WC run on MoIr3 (P63/mmc), (0001) surface, 8.7 Å film (remark: doubtful: it includes the strain energy of another functional's geometry) finished: surface energy = 2.87 J/m2
DFT-HSE06 run on Ra2SrPo3 (#164), (10-10) surface, 17.4 Å thin film (remark: doubtful: it includes the strain energy of another functional's geometry) finished: surface energy = 0.59 J/m2
DFT-PBEsol run on CuGeSiP3 (#8), (010) surface, 3.7 Å thin film finished: surface energy = 0.76 J/m2
DFT-HSE06 run on Fe5Co3Pt2 (P4/mmm), (110) surface, 7.7 Å film (remark: doubtful: it includes the strain energy of another functional's geometry) finished: surface energy = 2.35 J/m2
DFT-PBEsol run on RbCaCO3F (#187), (11-20) surface, 12.8 Å thin film finished: surface energy = 0.42 J/m2
DFT (LDA) run on ScTe (#194), (11-20) surface, 10.2 Å thin film (remark: doubtful: it includes the strain energy of another functional's geometry) finished: surface energy = 0.89 J/m2
DFT-r2SCAN run on In2Al3P5 (R3m), (11-20) surface, 4.0 Å film finished: surface energy = 0.68 J/m2
TM run on CaTl2I4 (#12), (100) surface, 13.0 Å thin film (remark: doubtful: it includes the strain energy of another functional's geometry) finished: surface energy = 0.06 J/m2
optPBE-vdW run on Cu2SnSSe2 (#36), (110) surface, 5.9 Å thin film (remark: doubtful: it includes the strain energy of another functional's geometry) finished: surface energy = 0.43 J/m2
DFT-r2SCAN run on FePt5Zn4 (P4/mmm), (101) surface, 11.1 Å film finished: surface energy = 1.92 J/m2
r²SCAN+rVV10 run on Ti3Ga (#59), (100) surface, 6.9 Å thin film finished: surface energy = 2.27 J/m2
MEAM (force field) run on L10 FeNi, (110) surface, 5.2 Å thin film finished: surface energy = 2.09 J/m2